First-principles data

Compound & Space group & System & Theory & Remark & Result \\
\hline
(110) face of bare niobium & - & ordered monolayer of the carboxylic acid C9H18O2 (R-COOH → RCOO* + ½ H2, R = octyl), coverage 4.34 molecules nm⁻², 1 per surface cell & rev-vdW-DF2 & this kind of calculation missed its lab check; a carboxylate has bent over, and binds through its carbon too & monolayer height, measured from the uncoated surface's highest atom to the molecules' highest atom with H omitted 9.9 Å \\
4H-SiC & P63mc & Ga on Si's site next to Mg on Si's site, 4H polytype, charge 0, spin 3/2, on the hexagonal site of Si and the quasi-cubic site of Si, about Cs symmetry, nucleus: Mg with 4 C at 2.08 to 2.17 Å, part of the defect, 2.08 Å from the atom with the most spin & PBEsol on HSE06 geometries & - & ²⁵Mg nuclear quadrupole coupling constant -2.29 MHz; site spin magnetisation (Voronoi-cell integration) 0.117 electrons \\
ordered Ga$_{0.5}$Al$_{0.5}$Sb & P$\bar{4}$m2 & C$_{Ga}$ center, ordered phase of the alloy & DD-RSH-CAM & this method missed its lab check on levels & zero-phonon line for hole capture in charge state 0 0.58 eV; Franck-Condon shift d$_{FC}$ for capture of a hole by a center of charge 0 0.11 eV; mean energy of the phonons coupled to hole capture by a centre of charge 0 25 meV; lower bound on the HR factor for hole capture at charge 0 4.4; classical nonradiative hole-trapping barrier (defect charge 0 before capture) 0.48 eV; E$_{em}$ (radiative h⁺ capture, initial charge 0) 0.47 eV \\
molybdenum monophosphide & P$\bar{6}$m2 & Si diffusion via vacancies, substitutional on the Mo site, paired with V_Mo & PBEsol on r²SCAN geometries & not checked against measurements; a structure wasn't relaxed in its final electronic state & solute–vacancy binding energy (positive = attractive) 0.47 eV \\
bare GaAs (110) substrate & - & C atom (bonded to H and 2 C, and to Ga of the surface) of intact adsorbed MgCp2, coverage = 0.74/nm2 & r²SCAN on r²SCAN+rVV10 geometries & partly dissociated, with a bond stretched by over 18% & Bader charge on C in the ground state -0.23 e; net Bader charge of the core-ionized carbon atom, core-hole charge included -1.28 e; extra electrons in the adsorbate's Bader volumes with the core hole relative to the ground state (overestimate of charge transfer) 0.31 \\
amorphous ternary oxide containing indium and gallium in a mole ratio of 2 to 1 & - & O atom (bonded to 2 In and 2 Ga; 2.17 Å from the defect) at an O vacancy (charge +2; the missing O was bonded to 1 In and 2 Ga; nearest metals Ga at 2.1 Å, Ga at 2.2 Å, In at 2.3 Å, Ga at 3.2 Å and In at 3.5 Å) & DFT-r2SCAN & such values missed their lab check; a learned potential made the glass & ¹⁷O quadrupole coupling constant (C_Q) -2.32 MHz; electric field gradient asymmetry parameter 0.77 \\
ordered ZnSe$_{0.25}$S$_{0.75}$ & P$\bar{4}$3m & Sb$_{Zn}$ center, ordered phase of the alloy & DD-RSH-CAM & a charge may not be stable & (3+/2+) defect level above the top of the valence band 0.56 eV; (3+/2+) defect level below the bottom of the conduction band 3.15 eV; (2+/+) defect level above the top of the valence band 0.77 eV; (2+/+) defect level below the bottom of the conduction band 2.94 eV \\
polar o-ZrO$_2$ with 6.25% of the cations replaced by Ga and 1.56% of the O sites left vacant as compensation & - & ε = -2% (biaxial), (001) film, Zr$_{30}$Ga$_2$O$_{63}$ SQS supercell, uniform P reversal, oxygen moving across the cation planes via a Pbcm structure & r²SCAN+rVV10 & - & mean anion–cation relative displacement 0.745 Å; path-averaged dynamical charge of the anion -1.96 e \\
α-cristobalite SiO2(101) with 4.9 single silanols per nm² & - & band of the antisymmetric C-H stretch of CH3 bonded to C (12 modes per cell) at the reacting site after the step O-H* + Hf(OiPr)4 → O-Hf(OiPr)3* + iPrOH, 1.6 nm² cell & rev-vdW-DF2 & not checked against measurements; the product may have lower forms & out-of-plane IR intensity per cell 65 km/mol \\
alpha-beryllium monoxide & - & B$_{Be}$ center, charge -1, Cs symmetry, atom: the defect's B, with 3 O and 2 Be as neighbours & DFT-r2SCAN & - & single-atom spring constant k$_{max}$ along the stiffest direction with all other atoms clamped 31.8 eV/Å²; on-site force constant along the intermediate principal axis (all other atoms fixed) 24.7 eV/Å²; minimum principal value of the onsite force-constant tensor Φ$_{ii}$ (all other atoms clamped) 21.5 eV/Å² \\
six-coordinate site of α-AlF$_3$(01$\bar{1}$2) & - & ligand transfer F* + Sn(acac)2 → acac* + SnF(acac), which hands acac to a top Al atom (originally bonded to 6 F), in-plane supercell area: 1.92 nm2 & r²SCAN+rVV10 & the saddle may be that of another motion & zero-point correction to the activation barrier (from an intermediate) -0.03 eV; ZPE(TS) − ZPE(separated reactants) 0.01 eV \\
(2×1)-reconstructed Ge(100) surface with one Ge–OH and one Ge–H per dimer, all Ge–OH on the same side of the row & - & surface O atom (bonded to H, and to Hf of the adsorbate; donating an H bond to Cl; level with the adsorbate-free surface's top heavy atom) beside reacted HfCl4 (split into Cl3HHfO (with OH from the slab, on O) and Cl (on Ge)), coverage = 0.78/nm2 & r²SCAN+rVV10 & other products may be lower & d_O-H 0.97 Å; interatomic distance of the O-Hf bond (substrate to adsorbate) 1.91 Å; H···A contact length of the donated hydrogen bond (A = Cl) 2.26 Å \\
bare W(110) & - & N atom (bonded to 2 C and Si) of intact adsorbed SiH3(NiPr2), coverage 0.88 per nm² & r²SCAN on r²SCAN+rVV10 geometries & partly dissociated, with a bond stretched by over 18%; at best metastable, as a reacted form is lower & Bader charge on N in the ground state -1.55 e; net Bader charge of the core-ionized nitrogen atom, core-hole charge included -1.33 e; extra electrons in the adsorbate's Bader volumes with the core hole relative to the ground state (overestimate of charge transfer) 0.55 \\
gaseous TeMe(OSiMe3)⁺ & - & doublet, cation of: methyl(trimethylsiloxo)tellurium & ωB97X-D3(BJ) & - & net atomic charge of tellurium in the Hirshfeld scheme 0.74 e; total Hirshfeld charge of the methyl group 0.15 e; net Hirshfeld charge on the Me3SiO ligand 0.12 e; Hirshfeld spin density on Te 0.76; CH3 spin population (Hirshfeld) 0.04; Hirshfeld spin population of the OSiMe3 ligand 0.19 \\
AlMo$_3$ & Pm$\bar{3}$n & Cr diffusion via vacancies, substitutional on the Mo site, paired with a Mo vacancy, chemical potentials limited by the elemental phases or spontaneous vacancy formation, competing compounds neglected & optB86b-vdW on r²SCAN geometries & the same calculation in r2SCAN missed its lab check; an upper bound; diffusion in real samples may be far faster & activation energy of diffusion with equilibrium vacancies, Mo-rich 6.17 eV; activation energy of diffusion with equilibrium vacancies, Al-rich 5.87 eV \\
aluminium nitride & - & Zn$_{Al}$–Va$_{Al}$ center, charge 0, spin 1, about Cs symmetry, nucleus: Al with 4 N at 1.87 to 1.88 Å, 5.11 Å from the atom with the most spin, mean of 2 alike & DD-PBE0 on HSE06 geometries & the ground state is unsure; may be spin-contaminated & e²qQ/h of ²⁷Al 3.03 MHz; site spin magnetisation (Voronoi-cell integration) 0.001 electrons \\
gas-phase abstraction Cu(P(CH3)3)(acac) + Cl → Cu(P(CH2)(CH3)2)(acac) + HCl & - & acac: acetylacetonate & transition-state theory with Eckart tunneling on PBE0-D3(BJ)//ωB97X-D3(BJ) & not checked against measurements; overstated, as the saddle lies below the reactants; the pair may be trapped as a complex & log₁₀[k$_∞$(100 °C)/(cm³ molec⁻¹ s⁻¹)] -9.4; log₁₀[k$_∞$(200 °C)/(cm³ molec⁻¹ s⁻¹)] -9.3; log₁₀[k$_∞$(300 °C)/(cm³ molec⁻¹ s⁻¹)] -9.3; log₁₀[k$_∞$(400 °C)/(cm³ molec⁻¹ s⁻¹)] -9.3 \\
aminated m-HfO$_2$(001) carrying 3.8 μ2-NH$_2$ and 3.8 μ2-OH per nm² & - & band of the twist of NH2 bonded to two Hf (mixed with the wag of NH2 bonded to two Hf; 3 modes per cell) at the reacting site before the step N-H* + HfCl4 → N-HfCl3* + HCl, slab model with a cell area of 1.1 nm² & DFT-PBEsol & such values missed their lab check in r2SCAN+rVV10 & intensity-weighted band center in the harmonic approximation 667 cm-1 \\
diffusion of the pair of substitutional Ti and a vacancy on Si sites in bulk C11b WSi2 & - & - & RPBE & not checked against measurements & diffusion barrier 1.17 eV \\
bilayer of H-MoSTe (Te-Mo-S from the bottom) on H-MoSTe (S-Mo-Te from the bottom) in AbA BcB stacking & - & bottom-up stacking notation, uppercase anions & rev-vdW-DF2 & not checked against measurements; sensitive to the choice of valence shells & interlayer distance between facing atomic planes 3.601 Å \\
hafnium(III) nitride & Fm$\bar{3}$m & suspended 1.28 nm diameter [110]-oriented nanowire, 36 atoms per unit cell, composition Hf$_{18}$N$_{18}$ & DFT-r2SCAN & magnetic here, unlike the bulk, perhaps spuriously; another spin state competes & density of states at the Fermi level 0.191 states/(eV atom) \\
beryllium-doped GaAlAs$_2$ (P-4m2) with [Be_Ga] = 1.4×10²¹ cm⁻³ (12.5% of that sublattice) & - & atomically ordered alloy, regular array of charge-neutral dopants, local symmetry -42m, undoped lattice constants from r2SCAN & DFT-r2SCAN & not checked against measurements & mean radius R$_1$ of the first coordination shell of Be 2.309 Å; off-centre displacement of beryllium 0.00 Å; mean bond distance between the atom to be replaced and its first neighbours in the perfect host crystal 2.460 Å \\
Ge dangling bond backed by two Si and one Ge near the interface of SiO$_2$ on relaxed Si$_{0.5}$Ge$_{0.5}$(001) & - & 0.9 Å into the Si0.5Ge0.5 from interface 1, total charge 0, reaction: Ge-H + H′2 → Ge-H′ + HH′ & RPBE & one path at one site in one model; HSE06 and r2SCAN have different tops; the same calculation in HSE06 missed its lab check & forward energy barrier 3.28 eV; reverse activation energy 3.28 eV \\
WO$_3$ in the amorphous state & - & one He atom, most stable site in a single supercell, center 3.6 Å from the nearest unperturbed host atom, shortest guest–host distance d(He–O) = 3.58 Å & r²SCAN on r²SCAN+rVV10 geometries & not checked against measurements; a learned potential made the glass; bonds of the glass change; its cells are open ones, with large voids; counted from a lower form of the glass & dissolution energy (referenced to the free gas, negative if favorable) 0.00 eV \\
V_O in a-In-Ga-Zn-O (In:Ga:Zn = 2:1:2) & - & sample mean & HISS + transition-state theory with r²SCAN prefactors & a learned potential made the glass; not checked against measurements & log D (base 10, D in cm²/s) for the +2 charge state at 100 °C -23.3 \\
H(ads) on Mo(321) with an existing (CH$_3$)$_3$CN coverage of 3.0 nm⁻² & - & periodic surface cell of 1.67 square nanometres & RPBE//rev-vdW-DF2 & the same calculation in rev-vdW-DF2 missed its lab check on clean surfaces; the layer has a lower arrangement that the search missed; the search may have missed a lower arrangement of the layer; the clean surface's cell may differ in width & weakening of adsorption relative to the clean surface (positive if weaker) -0.04 eV \\
second transition state in the aqueous oxidation of the Si-Si bond of SiF3-SiH2SiH3 (a cluster model of silicon) by peracetic acid & - & 3 further explicit waters, etchant at 1 mol/L, multistep oxidation; at this point: 2 Si-O bonds form, Si-Si breaks and O-O breaks & ωB97M-V/SMD//B3LYP-D4 & - & Si(central)–Si(leaving) Wiberg index 0.69; net atomic charge of the silicon centre from intrinsic atomic orbitals 1.74 e; leaving Si atom charge (IAO) 0.15 e; Wiberg index for the partially formed Si-O bond 0.04 \\
reaction Ta((CH3)3CN)(N(CH3)2)3(NH3)* → Ta((CH3)3CN)(HN(CH3)2)(N(CH3)2)2(NH2)* on N-terminated ε-TaN(10-11) & - & - & harmonic transition-state theory on RPBE//rev-vdW-DF2 & a pose with a barely broken bond is lower; further bonds break past the saddle & log10 of the forward rate constant in s⁻¹ at 200 °C 4.5; log10 of the forward rate constant in s⁻¹ at 300 °C 6.2; log10 of the forward rate constant in s⁻¹ at 400 °C 7.4 \\
zinc-blende InP & F-43m & interstitial H, charge -1 & r²SCAN + T-matrix & not checked against measurements; the defect's scattering is probably a little low; a charged defect's resonance can depend on the cell's size; rough, as an atom is too loosely held to be harmonic & lowest resonant phonon-scattering frequency, sharp or broad, from the scattering phase shifts 0.35 THz \\
C & Fd-3m & Ge on C's site next to N on C's site, charge 0, spin 1/2, about Cs symmetry, nucleus: C with 4 C at 1.53 to 1.54 Å, 3.72 Å from the atom with the most spin, mean of 2 alike & r²SCAN on HSE06 geometries & - & site spin magnetisation (Voronoi-cell integration) 0.011 electrons \\
the gas-phase oxidative addition Co(CO)2(NO) + HBr → CoHBr(CO)2(NO) & - & - & PW6B95-D3(BJ)//ωB97X-D3(BJ) & the same calculation in ωB97M-V missed its lab check on activation energies; spin-contaminated & Δ‡H at 298 K (singlet PES, referenced to separated reactants) -9.6 kJ mol⁻¹ \\
amorphous InGaZnO$_4$ with an amorphous Al$_2$O$_3$ overlayer & - & O atom (bonded to 1 Al at 1.76 Å and 2 In at 2.05 to 2.16 Å; 4.2 Å from the defect's centre; 2.0 Å into the amorphous InGaZnO4 from the interface) at an O vacancy with added 2 Cl (charge 0; 0.9 Å into the amorphous InGaZnO4 from the interface) in a stack & HSE06 ΔSCF & atoms' shifts narrowly missed their lab check; one small model of the interface; includes a wider rearrangement of the stack & O 1s CLS vs. mean BE inside defect-free a-InGaZnO$_4$ -0.62 eV \\